DFT results

Fe$_{2}$Co$_{2}$In (space group R$\bar{3}$m) was studied in PBEsol+SOC, where its theoretical band-gap energy equals 0.00 eV.